Calculated properties

crystal; space group; case; functional; remark; average Fermi velocity [×10⁵ m/s]
SrPtSn; Pnma; r2SCAN-optimized geometry with lattice parameters b < a < c; GGA-PBEsol; -; 5.42
YZnAl; P63/mmc; r2SCAN-relaxed structure; r2SCAN with spin–orbit coupling; -; 5.63
V3Zn2N; P4132; r2SCAN structure; r²SCAN; -; 1.91
ZrAs; Fm-3m; r2SCAN-relaxed structure; r2SCAN with spin–orbit coupling; the lattice has imaginary phonons at 295 K in one or more functionals; 7.86